Simulation summary

Crystal & System & Theory & Remark & Result \\
\hline
the gas-phase silylation SiCl4 + SiHCl3 → Si2Cl6 + HCl & - & transition-state theory with Eckart tunneling on CCSD(T)//ωB97X-D3(BJ) & not checked against measurements & log10 of the bimolecular rate constant in cm³/(molecule·s) at 100 °C (high-pressure limit) -57.0; log10 of the bimolecular rate constant in cm³/(molecule·s) at 200 °C (high-pressure limit) -48.1; log10 of the bimolecular rate constant in cm³/(molecule·s) at 300 °C (high-pressure limit) -42.2; log10 of the bimolecular rate constant in cm³/(molecule·s) at 400 °C (high-pressure limit) -38.0 \\
gas-phase reaction MoCl5 + Si(OH)(NH2)3 → Mo(OSi(NH2)3)Cl4 + HCl & second reactant: a molecular model of a silanol on nitride; surface modeled: silicon nitride & transition-state theory with Eckart tunneling on ωB97M-V//ωB97X-D3(BJ) & not checked against measurements; overstated, as the saddle lies below the reactants & log10 of the bimolecular rate constant in cm³/(molecule·s) at 100 °C (high-pressure limit) -14.2; log10 of the bimolecular rate constant in cm³/(molecule·s) at 200 °C (high-pressure limit) -14.5; log10 of the bimolecular rate constant in cm³/(molecule·s) at 300 °C (high-pressure limit) -14.7; log10 of the bimolecular rate constant in cm³/(molecule·s) at 400 °C (high-pressure limit) -14.8 \\
the gas-phase protolysis SiH2I2 + HCl → SiH2ClI + HI & - & transition-state theory with Eckart tunneling on r2SCAN-D4//ωB97X-D3(BJ) & the same calculation in ωB97M-V missed its lab check on rates & log10 of the bimolecular rate constant in cm³/(molecule·s) at 100 °C (high-pressure limit) -31.1; log10 of the bimolecular rate constant in cm³/(molecule·s) at 200 °C (high-pressure limit) -27.2; log10 of the bimolecular rate constant in cm³/(molecule·s) at 300 °C (high-pressure limit) -24.6; log10 of the bimolecular rate constant in cm³/(molecule·s) at 400 °C (high-pressure limit) -22.8 \\
homogeneous gas-phase silylation step AlCl3 + SiHCl3 → Al(SiCl3)Cl2 + HCl & - & transition-state theory with Eckart tunneling on r2SCAN-D4//ωB97X-D3(BJ) & not checked against measurements & log10 of the bimolecular rate constant in cm³/(molecule·s) at 100 °C (high-pressure limit) -34.3; log10 of the bimolecular rate constant in cm³/(molecule·s) at 200 °C (high-pressure limit) -30.1; log10 of the bimolecular rate constant in cm³/(molecule·s) at 300 °C (high-pressure limit) -27.4; log10 of the bimolecular rate constant in cm³/(molecule·s) at 400 °C (high-pressure limit) -25.4 \\
gas-phase protolysis NiCp2 + HCl → NiCpCl + CpH & - & transition-state theory with Eckart tunneling on ωB97M-V//ωB97X-D3(BJ) & this method missed its lab check on rates; part of the path wasn't followed, so the barrier may be higher & log10 of the bimolecular rate constant in cm³/(molecule·s) at 100 °C (high-pressure limit) -20.4; log10 of the bimolecular rate constant in cm³/(molecule·s) at 200 °C (high-pressure limit) -18.6; log10 of the bimolecular rate constant in cm³/(molecule·s) at 300 °C (high-pressure limit) -17.5; log10 of the bimolecular rate constant in cm³/(molecule·s) at 400 °C (high-pressure limit) -16.6 \\
addition reaction MoO$_{2}$I$_{2}$ + NH$_{3}$ → Mo(NH$_{2}$O)(OH)I$_{2}$ in the gas phase & - & transition-state theory with Eckart tunneling on CCSD(T)//ωB97X-D3(BJ) & not checked against measurements; part of the path wasn't followed, so the barrier may be higher; needs a change of spin, so may be far slower; may be far slower at low pressure; its basis overbinds saddles with such heavy atoms, so the barrier is probably too low & log10 k (k in cm³ molecule⁻¹ s⁻¹, 100 °C, triplet path, high-pressure limit) -58.7; log10 k (k in cm³ molecule⁻¹ s⁻¹, 200 °C, triplet path, high-pressure limit) -49.2; log10 k (k in cm³ molecule⁻¹ s⁻¹, 300 °C, triplet path, high-pressure limit) -42.9; log10 k (k in cm³ molecule⁻¹ s⁻¹, 400 °C, triplet path, high-pressure limit) -38.5 \\
the gas-phase protolysis SiH3N(CH3)2 + HCl → SiH2ClN(CH3)2 + H2 & - & transition-state theory with Eckart tunneling on PW6B95-D3(BJ)//ωB97X-D3(BJ) & the same calculation in ωB97M-V missed its lab check on rates & log10 of the bimolecular rate constant in cm³/(molecule·s) at 100 °C (high-pressure limit) -28.4; log10 of the bimolecular rate constant in cm³/(molecule·s) at 200 °C (high-pressure limit) -25.2; log10 of the bimolecular rate constant in cm³/(molecule·s) at 300 °C (high-pressure limit) -23.1; log10 of the bimolecular rate constant in cm³/(molecule·s) at 400 °C (high-pressure limit) -21.6 \\
gas-phase reaction Si(CH3)3(OCH3) + Si(OCH3)(OSiH3)3 → Si(CH3)3(OSi(OSiH3)3) + CH3OCH3 & second reactant: a molecular model of a methoxy group; surface modeled: silica & transition-state theory with Eckart tunneling on r2SCAN-D4//ωB97X-D3(BJ) & not checked against measurements & log10 of the bimolecular rate constant in cm³/(molecule·s) at 100 °C (high-pressure limit) -57.8; log10 of the bimolecular rate constant in cm³/(molecule·s) at 200 °C (high-pressure limit) -49.3; log10 of the bimolecular rate constant in cm³/(molecule·s) at 300 °C (high-pressure limit) -43.7; log10 of the bimolecular rate constant in cm³/(molecule·s) at 400 °C (high-pressure limit) -39.7 \\
addition reaction MoO$_{2}$Cl$_{2}$ + SiH$_{4}$ → MoO(SiH$_{3}$)(OH)Cl$_{2}$ in the gas phase & - & transition-state theory with Eckart tunneling on PBE0-D3(BJ)//ωB97X-D3(BJ) & not checked against measurements; may be far slower at low pressure & log10 of the bimolecular rate constant in cm³/(molecule·s) at 100 °C (high-pressure limit) -34.8; log10 of the bimolecular rate constant in cm³/(molecule·s) at 200 °C (high-pressure limit) -30.4; log10 of the bimolecular rate constant in cm³/(molecule·s) at 300 °C (high-pressure limit) -27.4; log10 of the bimolecular rate constant in cm³/(molecule·s) at 400 °C (high-pressure limit) -25.2 \\
the gas-phase insertion RhCl3 + SiH2 → Rh(SiH2Cl)Cl2 & - & transition-state theory with Eckart tunneling on r2SCAN-D4//ωB97X-D3(BJ) & the same calculation in ωB97M-V missed its lab check on rates; in ωB97M-V at 300 °C it's limited by collisions, so only an upper bound; a ground state's spin is unsure; needs a change of spin, so may be far slower; overstated, as the saddle lies below the reactants; may be far slower at low pressure & log10 of the singlet-channel high-pressure limiting rate coefficient in cm³ molecule⁻¹ s⁻¹ at 100 °C -9.4; log10 of the singlet-channel high-pressure limiting rate coefficient in cm³ molecule⁻¹ s⁻¹ at 200 °C -9.3; log10 of the singlet-channel high-pressure limiting rate coefficient in cm³ molecule⁻¹ s⁻¹ at 300 °C -9.3; log10 of the singlet-channel high-pressure limiting rate coefficient in cm³ molecule⁻¹ s⁻¹ at 400 °C -9.2 \\
gas-phase protolysis Si(CH3)3(N(CH3)2) + HCOOH → Si(CH3)3(OCHO) + HN(CH3)2 & - & transition-state theory with Eckart tunneling on r2SCAN-D4//ωB97X-D3(BJ) & the same calculation in ωB97M-V missed its lab check on rates; overstated, as the saddle lies below the reactants & log10 of the bimolecular rate constant in cm³/(molecule·s) at 100 °C (high-pressure limit) -17.0; log10 of the bimolecular rate constant in cm³/(molecule·s) at 200 °C (high-pressure limit) -16.8; log10 of the bimolecular rate constant in cm³/(molecule·s) at 300 °C (high-pressure limit) -16.6; log10 of the bimolecular rate constant in cm³/(molecule·s) at 400 °C (high-pressure limit) -16.4 \\
gas-phase conversion of WCl$_{5}$ to W(SiH$_{3}$)Cl$_{4}$ via silylation by Si$_{2}$H$_{6}$ with release of SiH$_{3}$Cl & - & transition-state theory with Eckart tunneling on ωB97M-V//ωB97X-D3(BJ) & not checked against measurements; strong spin-orbit coupling is left out & log10 of the bimolecular rate constant in cm³/(molecule·s) at 100 °C (high-pressure limit) -31.3; log10 of the bimolecular rate constant in cm³/(molecule·s) at 200 °C (high-pressure limit) -27.8; log10 of the bimolecular rate constant in cm³/(molecule·s) at 300 °C (high-pressure limit) -25.4; log10 of the bimolecular rate constant in cm³/(molecule·s) at 400 °C (high-pressure limit) -23.8 \\
gas-phase reaction Hf(CH3O)3Cp + SiH3OH → Hf(OSiH3)(CH3O)3 + CpH & second reactant: a molecular model of a lone silanol, in its smallest model; surface modeled: silica & transition-state theory with Eckart tunneling on ωB97M-V//ωB97X-D3(BJ) & not checked against measurements & log10 of the bimolecular rate constant in cm³/(molecule·s) at 100 °C (high-pressure limit) -21.4; log10 of the bimolecular rate constant in cm³/(molecule·s) at 200 °C (high-pressure limit) -20.2; log10 of the bimolecular rate constant in cm³/(molecule·s) at 300 °C (high-pressure limit) -19.4; log10 of the bimolecular rate constant in cm³/(molecule·s) at 400 °C (high-pressure limit) -18.7 \\
the gas-phase ligand exchange MoF6 + AlH(CH3)2 → MoHF5 + Al(CH3)2F & - & transition-state theory with Eckart tunneling on PBE0-D3(BJ)//ωB97X-D3(BJ) & not checked against measurements; overstated, as the saddle lies below the reactants; the pair may be trapped as a complex & log10 of the bimolecular rate constant in cm³/(molecule·s) at 100 °C (high-pressure limit) -13.6; log10 of the bimolecular rate constant in cm³/(molecule·s) at 200 °C (high-pressure limit) -13.7; log10 of the bimolecular rate constant in cm³/(molecule·s) at 300 °C (high-pressure limit) -13.7; log10 of the bimolecular rate constant in cm³/(molecule·s) at 400 °C (high-pressure limit) -13.7 \\
SiCl$_{4}$ + HI → SiCl$_{3}$I + HCl (gas-phase protonolysis) & - & transition-state theory with Eckart tunneling on PBE0-D3(BJ)//ωB97X-D3(BJ) & the same calculation in ωB97M-V missed its lab check on rates & log10 of the bimolecular rate constant in cm³/(molecule·s) at 100 °C (high-pressure limit) -35.3; log10 of the bimolecular rate constant in cm³/(molecule·s) at 200 °C (high-pressure limit) -30.5; log10 of the bimolecular rate constant in cm³/(molecule·s) at 300 °C (high-pressure limit) -27.4; log10 of the bimolecular rate constant in cm³/(molecule·s) at 400 °C (high-pressure limit) -25.2 \\
the gas-phase abstraction SiH2Cl2 + SiCl3 → SiH2Cl + SiCl4 & - & transition-state theory with Eckart tunneling on ωB97M-V//ωB97X-D3(BJ) & - & log10 of the bimolecular rate constant in cm³/(molecule·s) at 100 °C (high-pressure limit) -24.0; log10 of the bimolecular rate constant in cm³/(molecule·s) at 200 °C (high-pressure limit) -21.8; log10 of the bimolecular rate constant in cm³/(molecule·s) at 300 °C (high-pressure limit) -20.3; log10 of the bimolecular rate constant in cm³/(molecule·s) at 400 °C (high-pressure limit) -19.2 \\